{"compound": "monoclinic YSeO₃F(001) slab", "space_group": "P2₁/c, No. 14", "system": "7.0-Å-thick slab", "method": "DFT (r2SCAN)", "surface energy [J/m2]": 0.56}
{"compound": "tetragonal Cd₄ZnS₄Te(100) slab", "space_group": "I-4m2, No. 119", "system": "6.2-Å-thick slab", "method": "BEEF-vdW", "remark": "doubtful: it includes the strain energy of another functional's geometry", "surface energy [J/m2]": 0.38}
{"compound": "Ge5S2SeTe2", "space_group": "Cm", "system": "(010) surface, 5.9 Å film", "method": "WC", "remark": "doubtful: it includes the strain energy of another functional's geometry", "surface energy [J/m2]": 0.48}
{"compound": "orthorhombic LaAuAl(100) slab", "space_group": "Imm2, No. 44", "system": "6.9-Å-thick slab", "method": "PET-MAD-S 1.6 (machine-learned potential)", "surface energy [J/m2]": 1.30}
{"compound": "hexagonal YCuZn(10-10) slab", "space_group": "P-62m, No. 189", "system": "6.1-Å-thick slab", "method": "vdW-DF2", "remark": "doubtful: it includes the strain energy of another functional's geometry", "surface energy [J/m2]": 1.11}
{"compound": "ScIrGa", "space_group": "Pnma", "system": "(100) surface, 12.6 Å film", "method": "hybrid DFT (HSE06)", "remark": "doubtful: it includes the strain energy of another functional's geometry", "surface energy [J/m2]": 1.60}
{"compound": "tetragonal MgSc₄Zr(101) slab", "space_group": "P4/mmm, No. 123", "system": "12.4-Å-thick slab", "method": "PET-MAD-S 1.6 (machine-learned potential)", "surface energy [J/m2]": 1.42}
{"compound": "orthorhombic UCoGe(010) slab", "space_group": "Pnma, No. 62", "system": "8.7-Å-thick slab", "method": "BEEF-vdW", "remark": "doubtful: it includes the strain energy of another functional's geometry", "surface energy [J/m2]": 1.47}
{"compound": "orthorhombic V₃Ru(001) slab", "space_group": "Cmcm, No. 63", "system": "8.4-Å-thick slab", "method": "PET-MAD-S 1.6 (machine-learned potential)", "surface energy [J/m2]": 2.94}
{"compound": "monoclinic LuNbO₄(110) slab", "space_group": "C2/m, No. 12", "system": "11.3-Å-thick slab", "method": "N12", "remark": "doubtful: it includes the strain energy of another functional's geometry", "surface energy [J/m2]": 0.56}
{"compound": "tetragonal ScZr₄N₄(001) slab", "space_group": "I4/m, No. 87", "system": "6.8-Å-thick slab", "method": "DFT (r2SCAN)", "surface energy [J/m2]": 1.53}
{"compound": "tetragonal Ta₂WMo(110) slab", "space_group": "P4mm, No. 99", "system": "9.0-Å-thick slab", "method": "DFT-LDA", "remark": "doubtful: it includes the strain energy of another functional's geometry", "surface energy [J/m2]": 3.15}
{"compound": "tetragonal TiIrCoAl(110) slab", "space_group": "P4mm, No. 99", "system": "8.5-Å-thick slab", "method": "DFT (PBEsol)", "surface energy [J/m2]": 1.88}
{"compound": "monoclinic MgLa₂Pt₂Al₃(010) slab", "space_group": "Cm, No. 8", "system": "8.7-Å-thick slab", "method": "DFT (r2SCAN)", "surface energy [J/m2]": 1.31}
{"compound": "tetragonal Sr₃Mg₂(110) slab", "space_group": "P4/mmm, No. 123", "system": "11.8-Å-thick slab", "method": "AM05", "surface energy [J/m2]": 0.63}
{"compound": "rhombohedral W₃Te₄(0001) slab", "space_group": "R-3, No. 148", "system": "7.8-Å-thick slab", "method": "DFT (PBEsol)", "surface energy [J/m2]": 0.88}
{"compound": "fcc Co(111) slab", "system": "8.0-Å-thick slab", "method": "DFT-LDA", "surface energy [J/m2]": 2.67, "experiment": "Co (Fm-3m): mean surface energy = 2.282 J/m² (high temperature, near melting point)"}
{"compound": "monoclinic Ca₃Pd₂Sn₃(010) slab", "space_group": "C2/m, No. 12", "system": "11.5-Å-thick slab", "method": "PET-OMAD-S (machine-learned potential)", "surface energy [J/m2]": 1.05}
{"compound": "orthorhombic SiS₂(010) slab", "space_group": "Pna2₁, No. 33", "system": "11.6-Å-thick slab", "method": "DFT (r2SCAN)", "surface energy [J/m2]": 0.64}
{"compound": "tetragonal MnAlSi(001) slab", "space_group": "P4/nmm, No. 129", "system": "5.7-Å-thick slab", "method": "DFT-LDA", "remark": "doubtful: it includes the strain energy of another functional's geometry", "surface energy [J/m2]": 1.84}
{"compound": "rhombohedral Fe₇Pt₆(10-11) slab", "space_group": "R-3m, No. 166", "system": "12.2-Å-thick slab", "method": "DFT (r2SCAN)", "remark": "doubtful: it includes the strain energy of another functional's geometry", "surface energy [J/m2]": 1.89}
{"compound": "rhombohedral Ba₂SeTe(11-20) slab", "space_group": "R-3m, No. 166", "system": "4.8-Å-thick slab", "method": "DFT (PBEsol)", "surface energy [J/m2]": 0.48}
{"compound": "tetragonal Ir₄PtAl₅(110) slab", "space_group": "P4/mmm, No. 123", "system": "8.3-Å-thick slab", "method": "DFT-LDA", "remark": "doubtful: it includes the strain energy of another functional's geometry", "surface energy [J/m2]": 2.52}
{"compound": "monoclinic Cu₂CdGeS₃Se(010) slab", "space_group": "Cm, No. 8", "system": "7.8-Å-thick slab", "method": "HSE03", "remark": "doubtful: it includes the strain energy of another functional's geometry", "surface energy [J/m2]": 0.47}
{"compound": "tetragonal NiZnAl₄(110) slab", "space_group": "I4₁/amd, No. 141", "system": "6.1-Å-thick slab", "method": "SevenNet-l3i5 (machine-learned potential)", "surface energy [J/m2]": 1.11}
{"compound": "LaRuIn", "space_group": "P-62m", "system": "(10-10) surface, 12.9 Å film", "method": "DFT (PBEsol)", "surface energy [J/m2]": 1.09}
{"compound": "cubic Ti₂MoAu(110) slab", "space_group": "Fm-3m, No. 225", "system": "4.5-Å-thick slab", "method": "hybrid DFT (HSE06)", "remark": "doubtful: it includes the strain energy of another functional's geometry", "surface energy [J/m2]": 2.04}
{"compound": "hexagonal Nb₂CN(11-20) slab", "space_group": "P6₃/mmc, No. 194", "system": "4.7-Å-thick slab", "method": "SevenNet-0 (machine-learned potential)", "surface energy [J/m2]": 2.00}
{"compound": "orthorhombic SrTeO₄(100) slab", "space_group": "Pbcn, No. 60", "system": "8.4-Å-thick slab", "method": "DFT (PBEsol)", "surface energy [J/m2]": 0.88}
{"compound": "YRuO4", "space_group": "P21/c", "system": "(001) surface, 3.6 Å film", "method": "DFT (r2SCAN)", "surface energy [J/m2]": 1.07}
{"compound": "half-Heusler ZrRuSb(110) slab", "system": "15.5-Å-thick slab", "method": "DFT-LDA", "remark": "doubtful: it includes the strain energy of another functional's geometry", "surface energy [J/m2]": 1.70}
{"compound": "triclinic RuP₃(001) slab", "space_group": "P-1, No. 2", "system": "18.1-Å-thick slab", "method": "hybrid DFT (HSE06)", "remark": "doubtful: it includes the strain energy of another functional's geometry", "surface energy [J/m2]": 2.02}